Simulation summary

low-density amorphous structure of InGaZnO4 at 5.24 grams per cubic centimetre, H atom (neighbours Ga at 1.65 Å (which has 3 O), Zn at 1.94 Å (3 O); nearest O at 2.58 and 2.74 Å) at an O vacancy holding one H (charge 0; as H on metal; the missing O was bonded to 1 In, 1 Ga and 1 Zn; nearest metals Ga at 1.9 Å, Zn at 2.3 Å, In at 2.3 Å, Zn at 2.7 Å and In at 3.2 Å)
functional: r²SCAN
remark: a learned potential made the glass; it may ionize in a larger cell; this form is never the stable one in HSE06
net s spin on the atom (in its PAW sphere): 0.010 electrons

amorphous oxide of Ga and Zn in the atomic ratio 1:1, Ga atom (neighbours O at 1.83, 1.83 and 1.92 Å; nearest metal Ga at 2.61 Å; 4.38 Å from the defect) with the most spin in its sphere at an O vacancy holding one H (charge 0; as H on metal; the missing O was bonded to 3 Ga; nearest metals Ga at 1.8 Å, Ga at 1.9 Å, Ga at 2.3 Å, Zn at 3.1 Å and Zn at 3.2 Å)
functional: r²SCAN
remark: a learned potential made the glass; this form is never the stable one in HSE06
net s spin on the atom (in its PAW sphere): 0.083 electrons
net p spin on the atom (in its PAW sphere): 0.096 electrons
net d spin on the atom (in its PAW sphere): 0.012 electrons

amorphous In-Ga-Zn oxide (In:Ga:Zn = 1:2:1), In atom (neighbours O at 2.09, 2.14, 2.16, 2.18, 2.21 and 2.31 Å; nearest metal In at 3.16 Å; 4.62 Å from the defect) at an O vacancy (charge +1; the missing O was bonded to 1 In, 2 Ga and 1 Zn; nearest metals Ga at 1.8 Å, In at 1.9 Å, Ga at 2.5 Å, Zn at 2.6 Å and Ga at 3.8 Å)
functional: HSE06 on r2SCAN geometries
remark: a learned potential made the glass; this form is never the stable one in HSE06
net s spin on the atom (in its PAW sphere): 0.003 electrons
net p spin on the atom (in its PAW sphere): 0.002 electrons
net d spin on the atom (in its PAW sphere): 0.001 electrons

a-In–Ga–Zn–O with cation ratio In:Ga:Zn = 2:1:2, In atom (neighbours O at 2.09, 2.18, 2.20, 2.20 and 2.22 Å; nearest metal Zn at 3.05 Å; 4.85 Å from the defect) at an O vacancy (charge +1; the missing O was bonded to 2 In and 2 Zn; nearest metals Zn at 1.8 Å, Zn at 1.9 Å, In at 2.2 Å, In at 2.6 Å and Ga at 3.3 Å)
functional: LAK on r2SCAN geometries
remark: a learned potential made the glass; it may ionize in a larger cell; this form is never the stable one in HSE06
net s spin on the atom (in its PAW sphere): 0.002 electrons
net p spin on the atom (in its PAW sphere): 0.000 electrons
net d spin on the atom (in its PAW sphere): 0.000 electrons

Ga2O3 in the amorphous phase, H atom (neighbours Ga at 1.56 Å (which has 2 O); nearest O at 2.41 and 2.59 Å) at an O vacancy holding one H (charge 0; as H on metal; the missing O was bonded to 3 Ga; nearest metals Ga at 1.1 Å, Ga at 1.8 Å, Ga at 3.0 Å, Ga at 3.5 Å and Ga at 3.7 Å)
functional: LAK on r2SCAN geometries
remark: a learned potential made the glass; this form is never the stable one in HSE06
net s spin on the atom (in its PAW sphere): 0.077 electrons

amorphous In-Ga-Zn oxide (In:Ga:Zn = 1:3:2), O atom (neighbours Ga at 1.81 Å (which has 4 O), Ga at 1.82 Å (3 O); 3.04 Å from the defect) at an O vacancy holding one H (charge 0; as H on metal; the missing O was bonded to 1 Ga and 3 Zn; nearest metals Zn at 1.4 Å, Ga at 1.8 Å, Ga at 3.2 Å, Zn at 3.4 Å and Ga at 3.6 Å)
functional: HSE06 on r2SCAN geometries
remark: a learned potential made the glass; this form is never the stable one in HSE06
net s spin on the atom (in its PAW sphere): 0.002 electrons
net p spin on the atom (in its PAW sphere): 0.048 electrons